DFT results

Calculations on HgHI (P1) with rMGGAC yield a me* of 0.51 m_e.
Calculations on a 2D sheet of O3-NiO₂ (3 monolayers) with LDA yield a me* of 0.85 m_e.
Calculations on SrRhO₆At (P312) with PBEsol yield a me* of 1.51 m_e.
Calculations on LiAgAl₂Sn₂Se₈ (Imm2) with r2SCAN yield a me* of 0.18 m_e.
With LAK, we obtain for CsHg2TlSe4 (I222) a me* of 0.33 m_e.
Calculations on ZnHfO₃ (R3̄) with HSE06 yield a me* of 0.41 m_e.
Calculations on Ba₃SrO₄ (Amm2) with AM05 yield a me* of 0.44 m_e.
With r2SCAN, we obtain for Ba₂Pb₂HfZr₃O₁₂ (P4̄m2) a me* of 0.39 m_e.
With r2SCAN, we obtain for AgAlSe2 (Pna21) a me* of 0.16 m_e.
Calculations on ScGeBiTe₄ (R3m) with optB88-vdW yield a me* of 0.50 m_e.
With r²SCAN-L, we obtain for MgSnSi₂O₆ (R3) (remark: doubtful) a me* of 1.43 m_e.
With rVV10, we obtain for a 2D sheet of PtTeCl₂ (P1̄) (4 monolayers) a me* of 0.71 m_e.
With r2SCAN, we obtain for Ba₂Sr₂SeTe₃ (Cmmm) (remark: doubtful) a me* of 0.38 m_e.
With r²SCAN+D3(BJ), we obtain for SbAsTe₃ (Pnma) a me* of 0.16 m_e.
Calculations on Cd₄OSe₃ (Pmn2₁) with r2SCAN yield a me* of 0.08 m_e.
With mBJ, we obtain for MgGaAlSe3Te (P1) (remark: doubtful) a me* of 0.30 m_e.
Calculations on a 2D sheet of GaAlS₃ (Cmc2₁) (2 monolayers) with r²SCAN+D3(BJ) yield a me* of 0.35 m_e.
Calculations on LaAlWO₆ (P312) with PBEsol yield a me* of 1.17 m_e.
With PBEsol, we obtain for InAsS₂Se₂ (C2) a me* of 0.61 m_e.
With r2SCAN, we obtain for LiBaAlF₆ (P312) a me* of 0.61 m_e.
Calculations on LiLuS₂ (I4₁/amd) with HISS+SOC yield a me* of 0.35 m_e.
With r²SCAN+D3(BJ), we obtain for a 2D sheet of AsSeCl (P3m1) (2 monolayers) a me* of 0.26 m_e.
Calculations on LaYO₄ (Cm) with PBEsol yield a me* of 1.23 m_e.
Calculations on Mg2Zn3SSe4 (Cm) with r2SCAN yield a me* of 0.17 m_e.
With PBEsol, we obtain for Ag2Hg6BiSbO12 (R-3) (remark: doubtful: the gap is so narrow that the bands may be inverted) a me* of 0.69 m_e.
With r²SCAN+D3(BJ), we obtain for La2Bi2O4I3Br (I4mm) a me* of 0.28 m_e.
With PBEsol, we obtain for Li4Cd2Si2SeS5Te2 (P1) a me* of 0.24 m_e.
With r2SCAN, we obtain for YSc₄N₅ (C2/m) (remark: doubtful) a me* of 0.23 m_e.
Calculations on a 2D sheet of LiZnCl₃ (Cmc2₁) (2 monolayers) with rVV10 yield a me* of 0.45 m_e.
With LDA, we obtain for PbSnSSe (Pm) a me* of 0.18 m_e.
Calculations on a 2D sheet of Ga₄SeS₃ (C2/m) (2 monolayers) with rVV10 yield a me* of 0.17 m_e.
Calculations on Fr₂Li₂ZnHgSe₄ (C222) with HSE06 yield a me* of 0.18 m_e.